formula & symmetry & system & method & remark & result \\
\hline
TaCo3 & P63/mmc & (0001) surface, 8.2 Å film & DFT (PBEsol) & - & work function 4.99 eV \\
Nb$_{5}$Si$_{3}$ & Fmmm & substitutional bismuth impurity at the niobium site (Bi$_{Nb}$) (4-fold site), 1 out of 20 & rVV10 & doubtful: it includes the strain energy of another functional's geometry & substitution energy 5.74 eV \\
(110)-oriented Ir$_{2}$MgTa surface & P4/mmm & film 6.3 angstroms in thickness & DFT (PBEsol) & - & density of states within about 0.2 eV of the Fermi level 0.880 states/eV per atom \\
orthorhombic N$_{2}$SiZn & Pna2$_{1}$ & substitutional palladium impurity at the silicon site (Pd$_{Si}$), 1 out of 8 & DD-r2SCANH & doubtful & computed widest gap near the Fermi level 1.979 eV \\
GaInO$_{2}$Ti$_{6}$ & Amm2 & - & MACE-MPA-0 (machine-learned potential) & - & energy of formation -1.27 eV/atom \\
(0001)-oriented AlMg$_{2}$Pd surface & P6$_{3}$/mmc & film 12.9 angstroms in thickness & mBEEF & - & work function 3.23 eV \\
N$_{2}$ScY & Pmm2 & - & optB88-vdW & - & computed gap between filled and empty levels 0.119 eV \\
(11-20)-oriented MnO$_{6}$SrTe surface & P312 & film 7.6 angstroms in thickness & HSE06 hybrid DFT & - & net moment 0.33 μB/atom \\
InNiPdZn & F-43m & - & DFT-LDA & - & density of states within about 0.2 eV of the Fermi level 0.472 states/eV per atom; mean Fermi velocity 7.403 10⁵ m/s \\
Cs$_{2}$Ge$_{3}$Te$_{5}$ & C2/m & substitutional barium impurity at the cesium site (Ba$_{Cs}$), 1 out of 6 & r2SCAN+rVV10 & doubtful: it includes the strain energy of another functional's geometry & substitution energy -1.41 eV \\
InGa2N2As & P3m1 & (11-20) surface, 7.1 Å film & HSE06 hybrid DFT & - & electron affinity 4.19 eV \\
Ge2C & P21 & neutral Ge vacancy (next to 2 C), 24-atom cell & SCAN+rVV10 & - & density of states within about 0.4 eV of the Fermi level 0.191 states/eV per atom \\
AgCa$_{2}$Zn$_{5}$ & P2$_{1}$/m & neutral zinc vacancy defect (Vac$_{Zn}$) (8-fold site), periodic cell with 32 atoms & HISS & - & density of states within about 0.4 eV of the Fermi level 0.376 states/eV per atom \\
AuBr$_{4}$Na$_{5}$ & C2/m & - & DFT (PBEsol) & doubtful & mean electron mass 0.67 m_e \\
Cu3Au-type Ir$_{3}$Ti & - & substitutional hafnium impurity at the titanium site (Hf$_{Ti}$), 1 out of 8 & r2SCAN+SOC & doubtful: it includes the strain energy of another functional's geometry & substitution energy -0.12 eV \\
mitrofanovite Pt3Te4 & R-3m & - & DFT (PBEsol) & - & density of states within about 0.4 eV of the Fermi level 0.333 states/eV per atom \\